LDA predicts that Ta in Im-3m has a density of states within about 0.2 eV of the Fermi energy of 1.290 states/eV per atom and an average Fermi velocity of 6.327 10⁵ m/s. WC predicts that W2C in P-31m (-2.25% biaxial strain in the (0001) plane, other dimensions held) has a density of states within about 0.2 eV of the Fermi energy of 0.563 states/eV per atom. PBEsol predicts that Ba2HfMnO6 in P4/mmm (on the lattice of Ba2TiMnO6) (remark: doubtful) has a density of states within about 0.2 eV of the Fermi energy of 0.192 states/eV per atom and a spin polarisation of the electronic states near the Fermi level of 99.28 %. PBEsol gives Cd5SeTe4 in I4/mmm (+2% uniaxial strain along [110]) a density of states within about 0.2 eV of the Fermi energy of 0.444 states/eV per atom, an E_strained − E_unstrained of 2.534 meV per atom and a longitudinal stress in uniaxial tension (+) or compression (−) of 1.548 GPa. LDA predicts that HfSi4C3Ge2 in R3m has a density of states within about 0.2 eV of the Fermi energy of 0.316 states/eV per atom. PBE predicts that In in No. 194 (remark: doubtful) has a density of states within about 0.2 eV of the Fermi energy of 0.488 states/eV per atom and an average Fermi velocity of 11.12 10⁵ m/s. PBE gives B2 NiSi a density of states within about 0.2 eV of the Fermi energy of 0.334 states/eV per atom and an average Fermi velocity of 6.679 10⁵ m/s. LDA gives ordered Sn₀.₁₂₅Si₀.₈₇₅ in No. 160 (fixed GeSi₇ cell) a density of states within about 0.2 eV of the Fermi energy of 0.083 states/eV per atom. WC gives VNbO4 in P-4m2 (remark: doubtful) a density of states within about 0.2 eV of the Fermi energy of 0.294 states/eV per atom and a spin polarisation of the electronic states near the Fermi level of 84.68 %. PBEsol gives RuCo6Ni in Pm (-1.5% uniaxial strain along [001]) a density of states within about 0.2 eV of the Fermi energy of 1.373 states/eV per atom, a spin polarisation of the electronic states near the Fermi level of -34.20 %, a highest spin magnetic moment among all atomic sites of 1.648 μB, an E_strained − E_unstrained of 3.082 meV per atom and a longitudinal stress in uniaxial tension (+) or compression (−) of -5.830 GPa. RPBE gives a two-dimensional crystal of Hf1 S2 Se2 W1 (fixed HfZrS₂Se₂ cell) a density of states within about 0.2 eV of the Fermi energy of 0.761 states/eV per atom. PW91 gives Lu1 O6 Ti2 Y1 in No. 123 a density of states within about 0.2 eV of the Fermi energy of 0.392 states/eV per atom. PBEsol gives AuCu3-type YIn₃ a density of states within about 0.2 eV of the Fermi energy of 0.443 states/eV per atom, an average Fermi velocity of 7.242 10⁵ m/s, a GH of 30.63 GPa, a VRH Young's modulus of 79.05 GPa, a stiffness matrix element C11 of 100.5 GPa and a stiffness matrix element C12 of 44.06 GPa. PBE gives Co1 Cu1 in No. 156 ((0001) biaxial strain, ε = +1%) a density of states within about 0.2 eV of the Fermi energy of 0.733 states/eV per atom, a spin polarisation of the electronic states near the Fermi level of -53.70 %, a highest spin magnetic moment among all atomic sites of 1.698 μB, an E_strained − E_unstrained of 2.229 meV per atom and a mean in-plane normal stress in the tension-positive convention of 3.571 GPa. LDA predicts that Ca1 Ga1 N1 in No. 129 ((001) biaxial strain, ε = -1.6%) has a density of states within about 0.2 eV of the Fermi energy of 0.142 states/eV per atom, an E_strained − E_unstrained of 4.965 meV per atom and a mean in-plane normal stress in the tension-positive convention of -3.406 GPa. PBE gives RuIrNiCu in Pmm2 (-0.5% uniaxial strain along [100]) a density of states within about 0.2 eV of the Fermi energy of 1.015 states/eV per atom, an average Fermi velocity of 3.000 10⁵ m/s and an E_strained − E_unstrained of 0.441 meV per atom. PBE predicts that fcc Ag has a density of states within about 0.2 eV of the Fermi energy of 0.258 states/eV per atom and an average Fermi velocity of 14.43 10⁵ m/s. RPBE gives Al2 Pt1 in No. 225 (fixed PtIn₂ cell) a density of states within about 0.2 eV of the Fermi energy of 0.480 states/eV per atom and an average Fermi velocity of 8.958 10⁵ m/s. rVV10 predicts that Ta1 Te4 Zr1 in No. 10 (fixed TaPtTe₄ cell) has a density of states within about 0.2 eV of the Fermi energy of 0.648 states/eV per atom. LDA predicts that ordered Ta₀.₅Nb₀.₅O₂ in No. 65 has a density of states within about 0.2 eV of the Fermi energy of 0.495 states/eV per atom. PBE gives TaMoN2 in P-3m1 (+0.8% biaxial strain in the (10-10) plane) a density of states within about 0.2 eV of the Fermi energy of 0.413 states/eV per atom, an average Fermi velocity of 5.934 10⁵ m/s, an E_strained − E_unstrained of 2.895 meV per atom and a mean in-plane normal stress in the tension-positive convention of 5.362 GPa. PW91 predicts that As5 Ta3 in No. 123 has a density of states within about 0.2 eV of the Fermi energy of 0.720 states/eV per atom. revTPSS predicts that hcp Ti has a density of states within about 0.2 eV of the Fermi energy of 1.013 states/eV per atom. PBE gives Co2 Mn3 O5 in No. 166 ((112̄0) biaxial strain, ε = -1.5%) a density of states within about 0.2 eV of the Fermi energy of 0.848 states/eV per atom, a spin polarisation of the electronic states near the Fermi level of -17.66 %, a highest spin magnetic moment among all atomic sites of 4.179 μB, an E_strained − E_unstrained of 0.140 meV per atom and a mean in-plane normal stress in the tension-positive convention of -0.950 GPa.